Simulation summary

Task: estimate the vdW-DF2 result for 3R graphite (carbon) (+1.5% uniaxial strain parallel to [11-20]).
Answer: E_strain 5.981 meV/atom and applied uniaxial stress (σ > 0 for tension) 13.67 GPa

Q: What does DFT-PBEsol give for ReSTe in F-43m ([110] axis strained by +3%, remaining dimensions unchanged)?
A: The E_strain is 7.615 meV/atom and the applied uniaxial stress (σ > 0 for tension) is 3.713 GPa.